Task: estimate the PBE result for NaBi (P4/mmm).
Answer: density of states within about 0.2 eV of the Fermi energy 0.402 states/eV per atom and average v_F 9.664 10⁵ m/s

Q: What does PBE give for HgZn3S4 (P3m1) (+0.75% (0001) biaxial strain)?
A: The calculated E_g (direct) is 0.785 eV.

Q: What does r2SCAN give for a two-dimensional (2D) nanosheet of Nb3Se4S2?
A: The density of states within about 0.2 eV of the Fermi energy is 0.571 states/eV per atom.

Q: What does PET-OMat-S (machine-learned potential) give for MgCdZn2O4 (Cm) ([010] axis strained uniaxially by -1.5%)?
A: The mean atomic volume is 13.4 A^3/atom.

Task: estimate the PBEsol result for GaAlSb2 (R3m) (-1.2% (0001) biaxial strain).
Answer: (0001) out-of-plane strain 0.649 %

Task: estimate the LDA result for rutile magnesium fluoride ((001) plane strained biaxially by +3%, remaining dimensions unchanged).
Answer: E_strained − E_unstrained 12.32 meV per atom and average in-plane stress (tensile positive) 6.553 GPa

In experiments on unstrained HfO2 (monoclinic, P21/c), the highest zone-centre phonon is 774 cm⁻¹ (highest Raman-active mode, Raman spectroscopy).
Task: estimate the PBE result for hafnium oxide (P42/nmc) (-3% (001) biaxial strain) (remark: doubtful; without LO-TO splitting).
Answer: maximum zone-center phonon frequency (no LO-TO splitting) 722 cm⁻¹

Task: estimate the PBE result for Zn2STe (P3m1) (P3m1-type order, 38% pairs of dissimilar atoms).
Answer: ΔE relative to the P3m1 ordered structure (25% unlike pairs) 2.400 meV per atom

Task: estimate the PBEsol result for Ga2AlP3 (I-4m2) (+2% (110) biaxial strain).
Answer: unit-cell edge length a 3.857 Å, lattice constant c 16.66 Å, ρ_calc 3.479 g/cc, average distance from each atom to its closest neighbor 2.375 Å, shortest P nearest-neighbour distance 2.373 Å and maximum distance from P to its first-shell neighbors 2.380 Å

Q: What does vdW-DF2 give for PbMg4Se5 (Imm2) (remark: doubtful)?
A: The effective mass of electrons is 0.76 m0.

Task: estimate the PBEsol result for Hf4AuMgAl6 (C2/m).
Answer: average distance from the Mg site to its 6 nearest neighbors 2.642 Å

Task: estimate the PBEsol result for Pb5SiC2 (P3m1) (-1.5% biaxial strain in the (0001) plane).
Answer: mean atomic volume 22.3 A^3/atom

Q: What does SevenNet-0 (machine-learned potential) give for Sb2Al3As5 (R3m)?
A: The lowest q = 0 optical phonon frequency ν_opt (minus sign if imaginary) is 12.90 cm⁻¹.

Task: estimate the PET-OMAD-S (machine-learned potential) result for W2Si3C5 (I-4m2).
Answer: heat of formation 0.17 eV atom⁻¹

Q: What does LDA give for CoRu3Si4 (Pm)?
A: The magnetic moment per atom is 0.04 μB/atom.

Task: estimate the PBE0 result for In5AlN6 (P31m).
Answer: calculated energy band gap 1.97 eV